rev-vdW-DF2 gives cubic Li-Ag-Sn compound Li$_{2}$AgSn (F$\bar{4}$3m) an enthalpy of formation of -0.36 eV/atom. RPBE predicts that SnGeHfSiO8 (Imm2) (remark: doubtful: it includes the strain energy of another functional's geometry) has an enthalpy of formation of -2.03 eV/atom. rVV10 predicts that PbSiCSn (R3m) has an enthalpy of formation of 0.20 eV/atom. PBEsol predicts that trigonal GaCuS$_{2}$ (gallium copper sulfide) (P3m1) has an enthalpy of formation of -0.44 eV/atom. PBEsol predicts that Sn2SSe (R-3m) (remark: doubtful: it includes the strain energy of another functional's geometry) has an enthalpy of formation of -0.44 eV/atom. WC gives cubic SbF$_{3}$ (Fm$\bar{3}$m) an enthalpy of formation of -2.07 eV/atom. Measurements on SbF3 (Ama2) find a formation enthalpy of -916 kJ/mol (298 K). PBE+D3(BJ) predicts that rhombohedral Mo$_{4}$Te$_{3}$ (molybdenum telluride) (R$\bar{3}$m) has an enthalpy of formation of 0.33 eV/atom. vdW-DF2 predicts that hexagonal Ti$_{4}$ZnSnC$_{2}$ (titanium zinc tin carbide) (P$\bar{6}$m2) has an enthalpy of formation of -0.61 eV/atom.